First-principles data

When KSrMg4 (space group F-43m) is calculated with SCAN, the E<sub>f</sub> is 0.05 eV per atom.
We ran HSE06 on SrAgLiSi<sub>2</sub> (space group I-4m2, No. 119) and found that its E<sub>f</sub> is -0.31 eV per atom.
When Fe4AsP (space group Imma) is calculated with SevenNet-l3i5 (machine-learned potential) (remark: not the ground state), the E<sub>f</sub> is -0.31 eV per atom.
When BaSrAg<sub>2</sub>P<sub>2</sub> (space group P-3m1, No. 164) is calculated with PBEsol+D3(BJ), the E<sub>f</sub> is -0.80 eV per atom.
We ran PET-OMat-S (machine-learned potential) on Zr<sub>4</sub>PdPt (space group P4/mmm, No. 123) and found that its E<sub>f</sub> is -0.60 eV per atom.
When Sr2Cu2TiSe5 (space group C2/m) is calculated with r²SCAN, the E<sub>f</sub> is -1.35 eV per atom.
When RuRh<sub>2</sub>Pt (space group P4/mmm, No. 123) is calculated with HSE06 (remark: doubtful: it includes the strain energy of another functional's geometry), the E<sub>f</sub> is -0.05 eV per atom.
When V<sub>2</sub>Pt<sub>3</sub>Ir<sub>3</sub> (space group P-6m2, No. 187) is calculated with PET-MAD-S 1.6 (machine-learned potential), the E<sub>f</sub> is -0.50 eV per atom.
We ran optB88-vdW on BaGeN<sub>2</sub> (space group P4/nmm, No. 129) and found that its E<sub>f</sub> is -0.62 eV per atom.
We ran r²SCAN+D3(BJ) on Sc2AsPO6 (space group R3m) and found that its E<sub>f</sub> is -2.66 eV per atom.
We ran r²SCAN on Y<sub>2</sub>PdCd (space group P4/mmm, No. 123) and found that its E<sub>f</sub> is -0.66 eV per atom.
We ran r²SCAN+rVV10 on ReMo<sub>2</sub>Se<sub>2</sub>Te<sub>4</sub> (space group P-6m2, No. 187) and found that its E<sub>f</sub> is -0.23 eV per atom.